Calculated properties

[B3LYP-D4/C-PCM] the second transition state in the aqueous oxidation of the Si-Si bond of SiH2(OH)-SiH2CH3 (a cluster model of carbon-doped silicon) by peracetic acid, 3 further explicit waters, etchant at 1 mol/L, multistep oxidation; at this point: 2 H transfers: length of the Si–Si bond to the leaving group = 2.351 angstrom, magnitude of the imaginary frequency ν‡ = 407 1/cm